alpha-quartz silicon(IV) oxide [P3$_{2}$21, no. 154], C–vacancy defect pair (C$_{Si}$–V$_{O}$), charge +1, spin 1/2, about C1 symmetry, nucleus: O with 2 Si at 1.61 to 1.62 Å, 1.62 Å from the atom with the most spin
functional: HSE06
remark: this charge is never the stable one
net p spin on the atom (in its PAW sphere): 0.057 electrons

the gas-phase dissociative electron attachment e⁻ + Al(PH3) → Al⁻ + PH3
functional: ωB97M-V//ωB97X-D3(BJ)
remark: not checked against measurements
thermochemical threshold energy at 0 K: -0.08 eV

H_i in a-In-Ga-Zn-O (In:Ga:Zn = 1:1:2), averaged over sites
functional: HSE06
remark: a learned potential made the glass; not checked against measurements; the RPA puts such levels lower in energy; some of its traps are shallow in r2SCAN, and may ionise in a larger cell
transition level below conduction band (+1/-1): -0.64 eV
transition level below conduction band (+1/-1, after any downhill hop at each charge): -0.67 eV

single Nb adatom on a free-standing pristine 1T-ZrS$_{2}$ monolayer, at its final position after adsorption
functional: r2SCAN+rVV10
Bader charge of Nb: 1.14 e
Hirshfeld moment of Nb: 0.57 μB
net spin moment: 1 μB
shortest Nb-S distance: 2.35 Å
shortest Nb-Zr distance: 3.03 Å

F_i in a-In-Ga-Zn-O (In:Ga:Zn = 1:3:6), site of a threefold-coordinated fluoride anion at charge -1, F–Zn distances of 2.06, 2.10 and 2.23 Å, Fermi energy at the conduction band edge, with respect to ½F$_{2}$
functional: DD-PBE0
remark: a learned potential made the glass; not checked against measurements; one site in one model
formation energy (charge -1): -4.14 eV

H-passivated Si$_{0.75}$Ge$_{0.25}$(001)-(2×1) strained to the Si lattice constant (−1.0%), reaction Si3H8(g) + H* → SiH3* + Si2H6(g) (exchange with a surface group; the molecule's Si atom gives one of its own H atoms to the leaving group, and takes the surface's) at a surface Si atom, 2.36 nm² supercell
functional: transition-state theory on ωB97M-V//r2SCAN+rVV10
remark: not checked against measurements; one random arrangement of the alloy
log10 of the rate of crossing the barrier in s⁻¹ (from the gas at 1 Torr, per free site, 400 °C): -9.5
log10 of the rate of crossing the barrier in s⁻¹ (from the gas at 1 Torr, per free site, 600 °C): -6.9
log10 of the rate of crossing the barrier in s⁻¹ (from the gas at 1 Torr, per free site, 800 °C): -5.2
log10 of the rate of crossing the barrier in s⁻¹ (from the gas at 1 Torr, per free site, 1000 °C): -4.0
log10 of the rate constant of crossing the barrier in s⁻¹ (from the adsorbed state, 400 °C): -1.8
log10 of the rate constant of crossing the barrier in s⁻¹ (from the adsorbed state, 600 °C): 1.6

H-covered Si(001)-2×1, reaction SiHSiH3(g) + H* → SiH2(SiH3)* (insertion in a surface bond) at a surface Si atom, 2.36 nm² cell
functional: HSE06-D3(BJ)//r2SCAN+rVV10
remark: not checked against measurements; a structure isn't fully relaxed
reaction energy (from the separated reactants to the product): -3.15 eV

gas-phase dissociative ionization e⁻ + Ge(vinyl)4 → Ge(vinyl)3 + C2H3⁺ + 2 e⁻
functional: r2SCAN-D4//ωB97X-D3(BJ)
remark: not checked against measurements
thermochemical threshold energy at 0 K: 12.02 eV